Simulation summary

We ran r2SCAN on a complex of an antimony substitutional and a boron substitutional in diamond cubic Si (charge 0, C3v symmetry, atom: the defect's B, with 3 Si and 1 Sb as neighbours) and found that its highest local vibrational mode (LVM) frequency with only this atom allowed to move is 584 cm⁻¹, its Einstein wavenumber along the intermediate principal axis (all other atoms fixed) is 584 cm⁻¹ and its lowest principal Einstein frequency of the atom with the rest of the lattice held fixed is 502 cm⁻¹. When the aqueous cleavage of the Si-Cl bond of Si(OSiH3)3-Cl (a cluster model of SiO2 with leftover Cl) by water (3 further explicit waters, in pure water, direct path with no adduct) is calculated with LC-ωPBE-D3(BJ)/SMD//B3LYP-D4 (remark: this method missed its lab check), the Gibbs free energy of the reactant complex relative to the separated reactants at 25 °C is 26.2 kJ/mol, the ΔG‡ relative to separated reactants (Si–O forming, Si–Cl breaking, 2 H transfers, 25 °C) is 50.4 kJ/mol and the G_rel of the product complex (25 °C, reference: infinitely separated reactants) is -8.9 kJ/mol. When copper arsenide (Cu2As) (P4/nmm) ((100) top surface, current along [010], single crystal with fully diffuse surfaces) is calculated with r²SCAN + a Boltzmann size-effect model (remark: not checked against measurements; its bulk resistivity comes from a calculation that missed its lab check), the square-wire resistivity at 295 K and 5 nm linewidth is 28.2 uOhm cm, the square-wire resistivity at 295 K and 10 nm linewidth is 20.1 uOhm cm and the square-wire resistivity at 295 K and 20 nm linewidth is 16.0 uOhm cm. When an O atom (in C4H10AlO4; bonded to 2 O) of the adsorbed product of the step O-AlMe(OiPr)* + O3 → O-Al(OiPr)(OOOMe)* (earlier: AlMe2(OiPr) monomer binds at O-H and loses Me as CH4) on α-cristobalite SiO2 (101) with silanol number αOH = 4.9 nm⁻² (single silanols) (coverage 0.61 per nm²) is calculated with HSE06 ΔSCF on r²SCAN+rVV10 geometries (remark: not checked against measurements; the product may have lower forms; less sure, as electrons probably drifted into a level that the hole pulls down), the core-level O 1s binding-energy shift (relative to O bonded to 2 O in gaseous O3) is -6.65 eV. We ran ωB97M-V//ωB97X-D3(BJ) on the gas-phase dissociation tBuBr⁺ (in loosely held pieces) → tBu + Br⁺ (parent molecule: tert-butyl bromide) (remark: not checked against measurements) and found that its dissociation energy (T = 0 K) is 5.24 eV. When *IrCl2 → *IrCl + *Cl over Ir(111) is calculated with RPBE//rev-vdW-DF2 (remark: a bond is so stretched that an adsorbate may be little more than its pieces), the transition-state energy relative to the adsorbed reactant is 0.15 eV. When an O atom (bonded to 3 In and 1 Zn; 2.73 Å from the defect) at an O vacancy holding one H (charge +1; as H on metal; the missing O was bonded to 3 In; nearest metals In at 2.0 Å, In at 2.1 Å, In at 2.3 Å, Zn at 3.1 Å and In at 3.1 Å) in a-InGaZnO4 is calculated with LAK on r²SCAN geometries (remark: such values missed their lab check; a learned potential made the glass), the ¹⁷O C_Q is -1.97 MHz. We ran r²SCAN ΔSCF on a complex of hydrogen at an interstitial site and a fluorine dopant on an oxygen site in hafnon (HfSiO4) (charge 0, atom: O with 1 Si at 1.65 Å and 2 Hf at 2.09 to 2.15 Å, 2.2 Å from the defect) (remark: such values missed their lab check) and found that its O 1s core-level shift (CLS) referenced to the ideal bulk crystal is -0.51 eV, its initial-state term of ΔEB(O 1s) (defective minus perfect crystal) is -0.44 eV and its final-state relaxation contribution to the O 1s BE shift from the perfect-lattice value is -0.07 eV.